DFT results

rev-vdW-DF2 run on otherwise hydrogen-terminated Si(110) surface, band of the Si-Cl stretch of Cl bonded to Si (one mode per cell) at the reacting site before the step SiH2Cl* → SiH* + HCl(g) (at two bonded surface atoms (Ge-SiH2Cl and Ge-H)), simulation cell of 1.3 nm² finished: harmonic frequency = 506 cm-1
rev-vdW-DF2 run on α-quartz SiO2(0001) with 9.7 F per nm², band of the Si-F stretch of F bonded to Si (the lower in wavenumber of 2 such; one mode per cell), simulation cell of 1.4 nm² (remark: such values missed their lab check in r2SCAN+rVV10) finished: harmonic frequency = 903 cm-1
r2SCAN run on monoclinic HfO2 (P21/c), interstitial H, charge -1, C1 symmetry, local vibrational mode: the 3rd highest of 3 finished: harmonic vibrational frequency = 1006 cm-1
PBEsol run on α-Al2O3(0001) (hydroxylated, bridging OH: 15.3 nm⁻²), band of the O-H stretch of hydrogen-bonded OH bonded to two Al (the lower in wavenumber of 2 such; one mode per cell) at the reacting site after the step O-H* + SiMe3(NMe2) → O-SiMe3* + HNMe2, simulation cell of 1.4 nm² (remark: such values missed their lab check in r2SCAN+rVV10; the product may have lower forms) finished: harmonic frequency = 3503 cm-1
r2SCAN+rVV10 run on (0001) face of beta-Si3N4 carrying 6.0 NH2 sites and 6.0 NH sites per nm², band of the Si-N stretch of NH2 bonded to Si (mixed with the motion of the slab's own bonds; one mode per cell) at the reacting site before the step N-H* + Si(nPr)Cl3 → N-Si(nPr)Cl2* + HCl, simulation cell of 1.5 nm² (remark: such values missed their lab check in r2SCAN+rVV10) finished: harmonic frequency = 839 cm-1, ω_harm (D in place of H) = 798 cm-1